| Crystal | Symmetry | Method | Result |
|---|---|---|---|
| ZrTe2 | P6_3mc, no. 186 | r2SCAN+rVV10 | unscreened Drude plasma energy 1.50 eV; smallest eigenvalue of the unscreened plasma frequency tensor 0.31 eV; first (lowest) plasmon energy 6.49 eV; Q_LSP (−ε′/ε″) at 633 nm 0.07; αs (opaque sample) 58 %; visible light transmittance of a 10 nm film 60 % |
| Ac2PuO6 | Pnnm, no. 58 | r2SCAN+U | EFG Vzz (Ac) 30.8 ×10²¹ V/m²; electric field gradient asymmetry η at the actinium nucleus 0.36 |